First-principles data

| Crystal | Space group | Case | Method | Remark | Result |
|---|---|---|---|---|---|
| a free-standing (110) film of 4 cation layers cut from tetragonal (P42/nmc) HfO2 | - | indexed on a 3.6 × 3.6 × 5.2 Å cell, with 2 H2O taken up on each face per 26 Å² cell | one-shot HSE06 on r2SCAN+rVV10 orbitals and geometries | the same calculation in r2SCAN+rVV10 missed its lab check | surface energy (mean of both faces, relative to the crystal and free H2O at 0 K) -0.1 J m⁻² |
| unsupported 5-cation-layer ZrO<sub>2</sub> (-111) slab cleaved from the monoclinic P21/c phase | - | unpassivated | one-shot HSE06 on r2SCAN+rVV10 orbitals and geometries | not checked against measurements | surface energy (mean of both faces) 1.0 J m⁻²; ΔE<sub>tot</sub> w.r.t. the bulk P21/c phase 289.1 meV per cation |
| nickel silicide (Ni<sub>2</sub>Si) | Pnma | (111) face, outer planes as cut: Si/Ni2/Si/Si at depths of 0.0/0.2/0.4/0.6 Å, axes: 5.0 × 3.7 × 7.0 Å | r2SCAN+rVV10//rev-vdW-DF2 | not checked against measurements | surface energy (at mid-range chemical potentials) 2.6 J m⁻² |
| freestanding (111)-oriented brookite (Pbca) TiO<sub>2</sub> film 4 cation layers thick | - | bare slab, Miller indices for a 9.2 × 5.4 × 5.1 Å cell | LDA on r2SCAN+rVV10 geometries | not checked against measurements | surface energy (mean of both faces) 1.1 J m⁻²; abs. face-to-face vacuum-level offset 0.00 eV |
| unsupported 6-cation-layer Hf<sub>0.5</sub>Zr<sub>0.5</sub>O<sub>2</sub> (001) slab cleaved from the monoclinic P21/c phase | - | alternating Hf/Zr planes, 2 extra O in peroxide form per face per 27 Å² cell | LDA on r2SCAN+rVV10 geometries | not checked against measurements | surface energy (mean of both faces, relative to the crystal and free O2 at 0 K) 1.8 J m⁻²; relative energy (references: bulk monoclinic P21/c and free O<sub>2</sub>, 0 K) 484.6 meV per cation; bulk energy of the parent phase with respect to monoclinic P21/c bulk 0.3 meV per cation; energy to add oxygen from O<sub>2</sub> to the adsorbate-free film as peroxide, per added atom (negative if downhill) -0.129 eV; abs. face-to-face vacuum-level offset 0.03 eV |
| freestanding corundum-type Al<sub>2</sub>O<sub>3</sub> (α phase, R-3c) nanosheet with (10-10) faces and a thickness of 12 cation layers | - | indexed in a 4.8 × 4.8 × 13.0 Å basis, double-sided H<sub>2</sub>O adsorption, 6 per side per 62 Å² cell | r2SCAN on r2SCAN+rVV10 geometries | the same calculation in r2SCAN+rVV10 missed its lab check | surface energy (mean of both faces, relative to the crystal and free H2O at 0 K) -0.3 J m⁻²; total-energy change on adsorption per H<sub>2</sub>O added to the pristine slab (negative if stabilizing) -1.747 eV |
| β-Ga<sub>2</sub>O<sub>3</sub> film (C2/m phase, (-201) orientation, free-standing, 6 cation layers) | - | 12.2 × 3.0 × 5.8 Å cell setting, 2×1 lateral supercell, uptake of 2 H<sub>2</sub>O per 45 Å² of each surface | one-shot HSE06 on r2SCAN+rVV10 orbitals and geometries | the same calculation in r2SCAN+rVV10 missed its lab check | surface energy (mean of both faces, relative to the crystal and free H2O at 0 K) -0.1 J m⁻²; total-energy change on adsorption per H<sub>2</sub>O added to the pristine slab (negative if stabilizing) -1.396 eV |
| tungsten silicide (WSi<sub>2</sub>) | I4/mmm | (112) face, outer planes as cut: Si/W/Si/Si at depths of 0.0/0.7/1.3/2.0 Å, axes: 3.2 × 3.2 × 7.9 Å | r2SCAN+rVV10//rev-vdW-DF2 | not checked against measurements | surface energy 2.8 J m⁻² |
| free-standing (100) film of 6 cation layers cut from body-centred tetragonal (P42/mnm) ZnO | - | bare slab, Miller indices for a 5.5 × 5.5 × 3.3 Å cell | r2SCAN on r2SCAN+rVV10 geometries | not checked against measurements | surface energy (mean of both faces) 0.8 J m⁻²; energy above the bulk wurtzite phase (P63mc) 208.4 meV per cation; energy of the crystal that it was cut from relative to the bulk wurtzite (P63mc) phase 65.5 meV per cation; abs. face-to-face vacuum-level offset 0.01 eV |